Computed values

compound & symmetry & case & method & result & observed \\
\hline
orthorhombic InGaP2 & Pmn21, no. 31 & biaxially strained by -0.75% in the (001) plane & DFT-PBE & lattice constant a 4.014 Å; lattice constant b 8.066 Å; lattice constant c 5.765 Å; density 4.386 g/cm³; mean distance to the nearest neighbour 2.421 Å; shortest distance from In to its first shell of neighbours 2.542 Å & - \\
cubic GeSiO4 & F-43m, no. 216 & - & DFT-PBE & lattice constant a 7.724 Å; density 2.374 g/cm³; mean distance to the nearest neighbour 1.635 Å & - \\
TaNbMo2S8 & Pm & -1.2% uniaxial strain along [010] & r2SCAN+D3(BJ) & lattice constant a 5.675 Å; lattice constant b 3.220 Å; lattice constant c 12.22 Å; density 5.441 g/cm³; mean distance to the nearest neighbour 2.417 Å; shortest distance from Ta to its first shell of neighbours 2.430 Å & - \\
Eu5Nb4O15 & P-3m1 & - & PBE+U & lattice constant a 5.732 Å; lattice constant c 11.66 Å & - \\
rhombohedral InGaAsSb & R3m, no. 160 & biaxially strained by +0.5% in the (0001) plane & DFT-PBE & lattice constant a 4.409 Å; lattice constant c 21.42 Å; density 5.267 g/cm³; mean distance to the nearest neighbour 2.594 Å; shortest distance from In to its first shell of neighbours 2.695 Å; longest distance from In to its first shell of neighbours 2.872 Å & - \\
orthorhombic KCoHfF7 & Cmcm, no. 63 & - & PBE+U & lattice constant a 6.569 Å; lattice constant b 10.74 Å; lattice constant c 8.203 Å & - \\
tetragonal zirconium oxysulfide (ZrOS) & P-4m2, no. 115 & - & PBE+D3(BJ) & lattice constant a 3.715 Å; lattice constant c 8.331 Å; density 4.022 g/cm³; mean distance to the nearest neighbour 2.205 Å & ZrOS (cubic, P213): density 4.87 g/cm³ \\
tetragonal HoMn4Co5Ga4 & I4/mcm, no. 140 & - & DFT-PBE & lattice constant a 8.109 Å; lattice constant c 11.69 Å & - \\